Calculated properties

According to DFT-r2SCAN, BaMg3Zn2 in P6/mmm has a density of 3.75 g/cm³, an energy above competing phases of 24 meV/atom, a cohesive energy of 1.82 eV/atom and a states at Fermi level of 0.61 per eV per atom.